Computed values

Formula & Symmetry & Case & Method & Remark & Result \\
\hline
AlN(10$\bar{1}$0) surface with one NH$_2$ on every surface Al atom and one H on every surface N atom & - & etch step *Al + *NH2 + HCl(g) → *Al-Cl + NH3(g) (HCl turning NH2 into NH3), 0.93 nm² cell & r²SCAN+rVV10 & - & Al-Cl distance in the product between the atoms that were meant to bond 3.76 Å \\
Bi-doped rutile TiO$_2$ with 2 Bi replacing Ti and 1 O vacancy per 8 formula units & - & lowest arrangement found, stress-free, space group Cm, the ideal rutile cell's axes a ≤ b & PBEsol on r²SCAN+rVV10 geometries & this method missed its lab check & ε$_∞$ along a 6.13; high-frequency relative permittivity ε$_∞$ in the b direction 6.13; c-axis electronic dielectric constant 7.26 \\
wurtzite CdSe & P63mc & interstitial Cu & DD-RSH-CAM & a lower state may be missing; this method missed its lab check & highest stable charge state 1 e; minimum stable charge q$_{min}$ 0.00 e \\
a-SiO$_2$/ML-MoS$_2$ & - & O dangling bond (backed by one Si) (charge +1; 0.3 Å into the amorphous SiO2 from the interface; nearest its centre are O at 0.0 Å, S at 1.6 Å and Si at 1.7 Å) in a stack & PBEsol on HSE06+D3(BJ) geometries & atoms' shifts narrowly missed their lab check; one small model of the interface; atoms move off their sites & defect-induced initial-state O 1s core-level shift for one atom 0.0 Å from the defect center 2.65 eV; defect-induced initial-state S 2p core-level shift for one atom 1.6 Å from the defect center 2.88 eV; defect-induced initial-state Si 2p core-level shift for one atom 1.7 Å from the defect center 1.49 eV; initial-state contribution to the defect-induced O 1s binding-energy shift ΔE$_B$, averaged over 2 atoms at a distance of 2.6 Å from the defect center 0.87 eV; defect-induced initial-state O 1s core-level shift for one atom 2.7 Å from the defect center 1.02 eV; initial-state contribution to the defect-induced S 2p binding-energy shift ΔE$_B$, averaged over 2 atoms at a distance of 3.4 Å from the defect center 0.49 eV \\
β-Si$_3$N$_4$(0001) with NH$_2$ and NH coverages of 6.0 and 6.0 nm⁻² & - & band of the rock of CH3 bonded to C (the higher in wavenumber of 2 such; 2 modes per cell) at the reacting site after the step N-H* + Hf(MeCp)2Me(OMe) → N-Hf(MeCp)2(OMe)* + CH4, 1.5 nm² cell & PBEsol & not checked against measurements; the product may have lower forms; rough, from few k-points & per-cell infrared absorption intensity summed over x and y in the surface plane 8.9 km/mol \\
gas-phase dissociation Ni(EtCp) → Ni + EtCp & - & - & r²SCAN-D4//ωB97X-D3(BJ) & not checked against measurements; an electronic state is unsure & bond dissociation energy D_0 2.64 eV \\
reaction SbCl$_3$(PH$_3$)(g) → SbCl$_2$(PH$_3$)(g) + Cl(g) & - & - & r²SCAN-D4//ωB97X-D3(BJ) & not checked against measurements & bond dissociation energy D_0 3.41 eV \\
H-terminated Si(110) (one H per top Si atom) with 4.8 H per nm² replaced by Br & - & removal of one surface atom as SiBr(g), 1.25 nm² cell & HSE06//r²SCAN+rVV10 & not checked against measurements; an upper bound & ΔE$_{removal}$ at the most favorable site found, with any ligands drawn from the surface 5.14 eV \\